Computed values

r²SCAN predicts that chalcopyrite-type CuN2P (uniaxial strain ∥ [001]: +2.4%) has an energy relative to the unstrained cell of 3.755 meV/atom and a uniaxial stress, positive in tension of 5.520 GPa.
rev-vdW-DF2 predicts that double perovskite La2NaO6Ta ((010) in-plane biaxial strain of -2.4%) has an energy relative to the unstrained cell of 9.779 meV/atom and a mean in-plane stress, positive in tension of -4.766 GPa.
r²SCAN+SOC predicts that HgMgSe4Zn2 (space group P-4m2, no. 115) (-4.5% biaxial strain parallel to (001), zero out-of-plane strain) has an energy relative to the unstrained cell of 43.09 meV/atom and a mean in-plane stress, positive in tension of -6.728 GPa.
SevenNet-l3i5 (machine-learned potential) predicts that AlRu3Ti2 (space group P4/mmm, no. 123) ((001) in-plane biaxial strain of +2.4%) has an energy relative to the unstrained cell of 19.54 meV/atom and a mean in-plane stress, positive in tension of 8.823 GPa.
r²SCAN+SOC predicts that NOTa (space group C2/m, no. 12) ((100) in-plane biaxial strain of +2.4%) has an energy relative to the unstrained cell of 17.60 meV/atom and a mean in-plane stress, positive in tension of 8.673 GPa.
PET-OMAD-S (machine-learned potential) predicts that Al3As2InP2 (space group P-4m2, no. 115) (uniaxial strain ∥ [110]: +1%) has an energy relative to the unstrained cell of 0.466 meV/atom and a uniaxial stress, positive in tension of 0.654 GPa.
optB88-vdW predicts that AlCdSbSe (space group R3m, no. 160) ((0001) in-plane biaxial strain of -1%) has an energy relative to the unstrained cell of 1.749 meV/atom and a mean in-plane stress, positive in tension of -0.949 GPa.
r²SCAN predicts that In2AlGaAs2Sb2 (space group Pm) (+3% biaxial strain in the (001) plane) has an energy relative to the unstrained cell of 17.73 meV/atom and a mean in-plane stress, positive in tension of 3.100 GPa.